TASK run on V_C near the interface of 4H-SiC with SiO₂ on both polar c-plane faces, 3.8 Å deep in 4H-SiC from interface 1, SiO₂ on the (0001) Si face, 4-fold Si-coordinated site (remark: one site in one model; the same calculation in HSE06 missed its lab check) finished: position of the +2/+1 charge transition level relative to the valence-band maximum of 4H-SiC = 1.14 eV, position of the +1/0 charge transition level relative to the valence-band maximum of 4H-SiC = 1.41 eV, position of the 0/-1 charge transition level relative to the valence-band maximum of 4H-SiC = 2.24 eV, position of the -1/-2 charge transition level relative to the valence-band maximum of 4H-SiC = 2.26 eV